Compound & Case & Functional & Remark & Thermodynamic charge-state transition energy (+1/0) from the top of the silicon valence band [eV] \\
\hline
Si3≡Si• center near the Si(001)/nitrided SiO2 interface & 1.4 Å into the Si from interface 1 & r²SCAN & one site in one model; one charge is only metastable; the same calculation in HSE06 failed its lab check & -0.33 \\